DFT results

AcCdCr2O8 [I-4m2, no. 119] / r2SCAN+U / atomic volume: 15 Å³ per atom
Co6OF11 [P1, no. 1] / r2SCAN+U / atomic volume: 11 Å³ per atom